Computed values

formula; system; functional; remark; result
an isolated pair of neutral Al and Re atoms; lowest electronic state found, head-on collision, by centre-of-mass energy; scalar-relativistic Hartree-Fock; "not checked against measurements; lacks spin-orbit coupling, which matters here"; "distance of closest approach r0 at E = 1 eV 2.153 Å; distance of closest approach r0 at E = 3 eV 1.905 Å; distance of closest approach r0 at E = 10 eV 1.611 Å; distance of closest approach r0 at E = 30 eV 1.333 Å; distance of closest approach r0 at E = 100 eV 1.041 Å"
freestanding (001)-oriented Hf0.5Zr0.5O2 thin film 4 cation layers thick, cut from the ferroelectric orthorhombic Pca2_1 phase; bulk polarization along c, layer-by-layer Hf/Zr ordering, no adsorbates, face labels follow the as-cut polarization; r²SCAN+rVV10; "not checked against measurements; the film left that phase as it relaxed, and what it became depends on the search"; "mean Bader charge of the cations in cation layer 1 from the face the polarization points toward 2.60 e; mean Bader charge of the cations in cation layer 2 from the face the polarization points toward 2.66 e; mean Bader charge of the cations in cation layer 3 from the face the polarization points toward 2.66 e; mean Bader charge of the cations in cation layer 4 from the face the polarization points toward 2.60 e"